Simulation summary

NaAgMgI$_{4}$ (Imma) by r²SCAN+rVV10 → mean Bader charge on sodium atoms 0.85 e, mean Bader charge on silver atoms 0.37 e, mean Bader charge on magnesium atoms 1.68 e, mean Bader charge on iodine atoms -0.72 e
Zr$_{10}$MnBi$_{5}$ (I422) by r2SCAN meta-GGA → mean Bader charge on zirconium atoms 0.88 e, mean Bader charge on manganese atoms -0.97 e, mean Bader charge on bismuth atoms -1.56 e
Mg$_{3}$SnTe$_{4}$ (P2/c) by r²SCAN+rVV10 → mean Bader charge on magnesium atoms 1.63 e, mean Bader charge on tin atoms 0.78 e, mean Bader charge on tellurium atoms -1.42 e
Ca$_{2}$RhPd$_{3}$Ge$_{4}$ (P$\bar{4}$m2) by r2SCAN meta-GGA → mean Bader charge on calcium atoms 1.43 e, mean Bader charge on rhodium atoms -0.58 e, mean Bader charge on palladium atoms -0.78 e, mean Bader charge on germanium atoms 0.01 e
Cs3CaHg2F9 (P-3m1) by r2SCAN meta-GGA → mean Bader charge on cesium atoms 0.92 e, mean Bader charge on calcium atoms 1.66 e, mean Bader charge on mercury atoms 1.31 e, mean Bader charge on fluorine atoms -0.78 e
NbCo$_{4}$Cu (F$\bar{4}$3m) by r2SCAN meta-GGA → mean Bader charge on niobium atoms 1.21 e, mean Bader charge on cobalt atoms -0.28 e, mean Bader charge on copper atoms -0.11 e
La$_{2}$Mg$_{16}$In (R3m) by r2SCAN meta-GGA → mean Bader charge on lanthanum atoms 1.14 e, mean Bader charge on indium atoms -2.25 e
Ca2Pd5Zn2Sb (P4/mbm) by r2SCAN meta-GGA → mean Bader charge on calcium atoms 1.40 e, mean Bader charge on palladium atoms -0.63 e, mean Bader charge on zinc atoms 0.17 e, mean Bader charge on antimony atoms 0.04 e
BaBiF$_{6}$ (R$\bar{3}$m) by r2SCAN meta-GGA → mean Bader charge on barium atoms 1.78 e, mean Bader charge on bismuth atoms 2.54 e, mean Bader charge on fluorine atoms -0.72 e
calcium peroxide (C2/c) by r2SCAN meta-GGA → mean Bader charge on calcium atoms 1.60 e, mean Bader charge on oxygen atoms -0.80 e
Ag$_{2}$Bi$_{2}$PdO$_{6}$ (C2/m) by r2SCAN meta-GGA → mean Bader charge on silver atoms 0.57 e, mean Bader charge on bismuth atoms 1.91 e, mean Bader charge on palladium atoms 1.46 e, mean Bader charge on oxygen atoms -1.07 e
Y$_{3}$Co$_{6}$Sn$_{5}$ (Immm) by r2SCAN meta-GGA → mean Bader charge on yttrium atoms 1.64 e, mean Bader charge on cobalt atoms -0.39 e, mean Bader charge on tin atoms -0.52 e
RbMgSbSe$_{3}$ (P2$_{1}$/m) by r²SCAN+rVV10 → mean Bader charge on rubidium atoms 0.82 e, mean Bader charge on magnesium atoms 1.64 e, mean Bader charge on antimony atoms 1.03 e, mean Bader charge on selenium atoms -1.16 e
La$_{2}$NiZn$_{5}$ (Cmcm) by r2SCAN meta-GGA → mean Bader charge on lanthanum atoms 1.39 e, mean Bader charge on nickel atoms -0.90 e, mean Bader charge on zinc atoms -0.38 e
Sc$_{4}$ZnGaAl$_{2}$ (R$\bar{3}$m) by r2SCAN meta-GGA → mean Bader charge on scandium atoms 1.34 e, mean Bader charge on zinc atoms -1.13 e, mean Bader charge on gallium atoms -1.50 e, mean Bader charge on aluminum atoms -1.37 e
Ca$_{2}$Pd$_{4}$GaAs$_{3}$ (P$\bar{4}$m2) by r2SCAN meta-GGA → mean Bader charge on calcium atoms 1.45 e, mean Bader charge on palladium atoms -0.52 e, mean Bader charge on gallium atoms 0.38 e, mean Bader charge on arsenic atoms -0.40 e
MoNiIr2 (Pmmn) by r2SCAN meta-GGA → mean Bader charge on molybdenum atoms 1.13 e, mean Bader charge on nickel atoms 0.06 e, mean Bader charge on iridium atoms -0.60 e
Mg2TcGa3 (R-3m) by r2SCAN meta-GGA → mean Bader charge on magnesium atoms 1.57 e, mean Bader charge on technetium atoms -1.21 e, mean Bader charge on gallium atoms -0.64 e
Pd$_{8}$ZnIn$_{2}$ (C2/m) by r2SCAN meta-GGA → mean Bader charge on palladium atoms -0.26 e, mean Bader charge on zinc atoms 0.54 e, mean Bader charge on indium atoms 0.79 e
Y$_{3}$Ir$_{2}$ (R$\bar{3}$) by r2SCAN meta-GGA → mean Bader charge on yttrium atoms 1.57 e, mean Bader charge on iridium atoms -2.35 e
Ti$_{2}$W$_{5}$ (R$\bar{3}$m) by r2SCAN meta-GGA → mean Bader charge on titanium atoms 1.23 e, mean Bader charge on tungsten atoms -0.49 e
La2YMnS5 (Cmc21) by r2SCAN meta-GGA → mean Bader charge on lanthanum atoms 1.83 e, mean Bader charge on yttrium atoms 1.93 e, mean Bader charge on manganese atoms 1.13 e, mean Bader charge on sulfur atoms -1.35 e
Ag$_{6}$S$_{2}$F (C2/m) by r2SCAN meta-GGA → mean Bader charge on silver atoms 0.38 e, mean Bader charge on sulfur atoms -0.75 e, mean Bader charge on fluorine atoms -0.77 e
VTeF2 (P2/c) by r²SCAN+U+rVV10 → mean Bader charge on vanadium atoms 1.62 e, mean Bader charge on tellurium atoms 0.01 e, mean Bader charge on fluorine atoms -0.82 e
SmIrSi$_{3}$ (I4mm) by r2SCAN meta-GGA → mean Bader charge on samarium atoms 1.64 e, mean Bader charge on iridium atoms -2.51 e, mean Bader charge on silicon atoms 0.29 e
SrCr$_{3}$O(PO$_{4}$)$_{3}$ (P2$_{1}$/m) by r²SCAN+U → mean Bader charge on strontium atoms 1.70 e, mean Bader charge on chromium atoms 1.96 e, mean Bader charge on phosphorus atoms 3.89 e, mean Bader charge on oxygen atoms -1.48 e
Rb2Hg2PdBr4Cl4 (C2/m) by r²SCAN+rVV10 → mean Bader charge on rubidium atoms 0.87 e, mean Bader charge on mercury atoms 0.74 e, mean Bader charge on palladium atoms 0.65 e, mean Bader charge on bromine atoms -0.40 e, mean Bader charge on chlorine atoms -0.57 e
MnGe$_{2}$F$_{6}$ (C2/c) by r²SCAN+U+rVV10 → mean Bader charge on manganese atoms 1.67 e, mean Bader charge on germanium atoms 1.49 e, mean Bader charge on fluorine atoms -0.77 e
Ag5Au12Ga2 (C2/m) by r2SCAN meta-GGA → mean Bader charge on silver atoms 0.25 e, mean Bader charge on gold atoms -0.24 e, mean Bader charge on gallium atoms 0.79 e
Ba3Pt7Al2 (R-3m) by r2SCAN meta-GGA → mean Bader charge on barium atoms 1.26 e, mean Bader charge on platinum atoms -1.13 e, mean Bader charge on aluminum atoms 2.07 e
Sc$_{6}$Cu$_{5}$In (Cmmm) by r2SCAN meta-GGA → mean Bader charge on scandium atoms 1.48 e, mean Bader charge on copper atoms -1.49 e, mean Bader charge on indium atoms -1.43 e
Ga$_{2}$Hf$_{5}$N$_{3}$ (R$\bar{3}$m) by r2SCAN meta-GGA → mean Bader charge on gallium atoms -1.10 e, mean Bader charge on hafnium atoms 1.64 e, mean Bader charge on nitrogen atoms -1.99 e